Simulation summary

ωB97M-V/SMD//B3LYP-D4 with no outer waters gives aqueous-phase [Co(NCS)(H2O)5]+ (octahedral, quartet, ligand bound by 1 N; ligand, in any protonation state: thiocyanate) a Wiberg bond order between cobalt and the coordinating nitrogen of the ligand of 0.26, a lowest Co–H2O bond order (Wiberg) of 0.14 and a Co–H₂O Wiberg bond order (highest value) of 0.15.